Relaxed structures from a DFT study of the reaction RuCp2* + O* → Ru(Cp)* + cyclo[CH(O)CHCHCHCH]* on Ru(10-15) precovered with 8.9 O per nm²

They can include metastable forms and reference structures, such as a clean host or a free molecule. Learned potentials proposed many of the starting structures, and made any amorphous part.

A slab (O15Ru100), relaxed in rev-vdW-DF2 with the first 50 atoms held:
115
Lattice="14.2115 0 0 -6.4626 11.9131 0 0 0 27.5" pbc="T T F"
Ru 7.378 0.919 6
Ru 6.086 3.301 6
Ru 4.793 5.684 6
Ru 3.501 8.067 6
Ru 2.208 10.449 6
Ru 0.273 0.148 6.134
Ru -1.02 2.53 6.134
Ru -2.312 4.913 6.134
Ru -3.605 7.296 6.134
Ru -4.897 9.678 6.134
Ru 4.793 1.058 6.803
Ru 3.501 3.441 6.803
Ru 2.208 5.824 6.803
Ru 0.916 8.206 6.803
Ru -0.377 10.589 6.803
Ru 11.899 0.287 6.937
Ru 10.607 2.67 6.937
Ru 9.314 5.053 6.937
Ru 8.022 7.435 6.937
Ru 6.729 9.818 6.937
Ru 2.208 1.198 7.607
Ru 0.916 3.581 7.607
Ru -0.377 5.963 7.607
Ru -1.669 8.346 7.607
Ru -2.962 10.729 7.607
Ru 9.314 0.427 7.741
Ru 8.022 2.81 7.741
Ru 6.729 5.192 7.741
Ru 5.437 7.575 7.741
Ru 4.144 9.957 7.741
Ru -0.377 1.338 8.41
Ru -1.669 3.72 8.41
Ru -2.962 6.103 8.41
Ru -4.254 8.485 8.41
Ru -5.547 10.868 8.41
Ru 6.729 0.567 8.544
Ru 5.437 2.949 8.544
Ru 4.144 5.332 8.544
Ru 2.852 7.714 8.544
Ru 1.559 10.097 8.544
Ru 11.25 1.477 9.214
Ru 9.957 3.86 9.214
Ru 8.665 6.242 9.214
Ru 7.372 8.625 9.214
Ru 6.08 11.008 9.214
Ru 4.144 0.706 9.348
Ru 2.852 3.089 9.348
Ru 1.559 5.471 9.348
Ru 0.267 7.854 9.348
Ru -1.026 10.237 9.348
Ru 8.678 1.615 9.982
Ru 7.395 4.003 10.006
Ru 6.089 6.396 10
Ru 4.813 8.791 10.005
Ru 3.494 11.149 9.971
Ru 1.55 0.846 10.132
Ru 0.256 3.218 10.133
Ru -2.33 7.986 10.111
Ru -3.627 10.368 10.11
Ru -1.015 5.628 10.169
Ru 6.033 1.741 10.826
Ru 4.757 4.135 10.827
Ru 3.496 6.519 10.806
Ru 2.199 8.904 10.817
Ru 0.889 11.263 10.828
Ru 13.182 0.985 10.922
Ru 11.894 3.359 10.904
Ru 10.573 5.732 10.914
Ru 9.293 8.125 10.914
Ru 7.988 10.503 10.92
Ru 2.219 4.291 11.639
Ru -0.351 9.058 11.637
Ru 3.549 1.927 11.662
Ru 7.988 5.884 11.732
Ru 0.851 6.647 11.685
Ru 6.678 8.263 11.742
Ru 5.439 10.633 11.75
Ru -1.651 11.454 11.651
Ru 10.647 1.151 11.801
Ru 9.314 3.556 11.756
Ru -0.449 4.446 12.45
Ru 5.507 6.027 12.435
Ru -1.733 6.763 12.446
Ru -3.066 9.16 12.423
Ru -4.329 11.496 12.438
Ru 7.968 1.29 12.479
Ru 0.881 1.996 12.521
Ru 6.69 3.678 12.452
Ru 4.203 8.331 12.524
Ru 2.828 10.806 12.567
Ru 11.274 4.562 13.149
Ru 9.845 6.967 13.121
Ru 8.624 9.304 13.074
Ru 7.391 11.652 13.136
O 9.553 2.191 13.216
Ru 12.571 2.232 13.19
O 4.514 11.637 13.219
O 2.569 1.33 13.302
O 1.237 3.829 13.283
Ru 2.936 6.306 13.338
O -1.368 8.512 13.273
O -2.663 10.875 13.314
Ru 0.443 10.956 13.338
Ru 5.611 1.479 13.383
Ru 4.288 3.922 13.371
Ru 1.763 8.632 13.444
O 0.994 6.818 13.73
O -2.854 6.328 14.142
O -0.131 1.354 14.198
O -1.382 3.927 14.21
O 3.463 7.97 14.393
O 2.054 10.304 14.395
O 6.239 0.197 14.676
O 4.982 2.706 14.695
O 3.542 5.075 14.67
